DFT results

compound	symmetry	system	functional	remark	result
AlTi2C	P63/mmc	zirconium substitutional on titanium	r2SCAN meta-GGA	not checked against measurements	heat of solution of zirconium (references: bulk Zr and bulk Ti) 0.46 eV
normal-density SiO2 continuous random network generated by bond switching	-	one HCl molecule, most favorable site in one cell, center to nearest glass atom 2.74 Å before insertion, shortest contact after insertion 1.74 Å for H–O	r²SCAN on r²SCAN+rVV10 geometries	not checked against measurements; the glass is a bond-switching model	solution energy (relative to the free gas, negative if bound) -0.11 eV
ZrSi2	Cmcm	zinc interstitial	PBEsol on r²SCAN geometries	not checked against measurements	solution energy of Zn relative to bulk Zn 2.10 eV
an extra V atom in amorphous Si3N4	-	charge +3, Fermi level at mid-gap, mean over cells' lowest sites	PBEsol on r²SCAN geometries	not checked against measurements; a learned potential made the glass; the guest binds to a flaw of the glass in some cells	solution energy referenced to bulk V 2.33 eV; solution energy referenced to the isolated V atom -3.64 eV
Ti3SiC2	P63/mmc	Ga on Ti's site, the lowest of the inequivalent sites	optB86b-vdW on r²SCAN geometries	not checked against measurements	heat of solution of gallium (references: bulk Ga and bulk Ti) 3.80 eV
RhAl	Pm-3m	Li on Rh's site, rich limits set by the pure elements or spontaneous vacancies, ignoring other compounds	RPBE on r²SCAN geometries	not checked against measurements	Li impurity formation energy in the Rh-rich limit, referenced to bulk Li 1.37 eV; Li impurity formation energy in the Al-rich limit, referenced to bulk Li -0.21 eV
IrO2	P42/mnm	palladium substitutional on oxygen, chemical-potential range limited by precipitation of the pure elements or by vacancies forming spontaneously, without other compounds as competing phases	r2SCAN meta-GGA	not checked against measurements	Pd impurity formation energy in the Ir-rich limit, referenced to bulk Pd 4.85 eV; Pd impurity formation energy in the O-rich limit, referenced to bulk Pd 6.28 eV
VN	P-6m2	V_N–F complex, F neighboring 6 V and 8 N, vacancy creation included, reference states: F2(g) for added F, elemental nitrogen for removed N	PBEsol on rescaled r²SCAN geometries	not checked against measurements	heat of solution without zero-point correction 0.73 eV; solution energy including r2SCAN zero-point energy 0.78 eV
TaN	P-6m2	V_N–P complex, P neighboring 6 Ta and 8 N, vacancy creation included, reference states: P2(g) for added P, elemental nitrogen for removed N	r2SCAN meta-GGA	not checked against measurements	heat of solution without zero-point correction 2.33 eV; E_sol (with ZPE) 2.40 eV
Ta5N6	P63/mcm	gold interstitial	RPBE on r²SCAN geometries	not checked against measurements	solution energy of Au relative to bulk Au 5.97 eV
CoAl	Pm-3m	P trapped at a vacancy of Al, P next to 8 Co and 6 Al, including the vacancy's formation, P taken from P2 gas, removed Al referred to the pure element	r²SCAN+rVV10 on rescaled r²SCAN geometries	not checked against measurements; run without spin, though r2SCAN would give the crystal moments	heat of solution without zero-point correction -0.08 eV; solution energy including r2SCAN zero-point energy -0.06 eV
IrSi	Pnma	bismuth substitutional on iridium, chemical-potential range limited by precipitation of the pure elements or by vacancies forming spontaneously, without other compounds as competing phases	RPBE on r²SCAN geometries	not checked against measurements	Bi impurity formation energy in the Ir-rich limit, referenced to bulk Bi 3.96 eV; Bi impurity formation energy in the Si-rich limit, referenced to bulk Bi 2.64 eV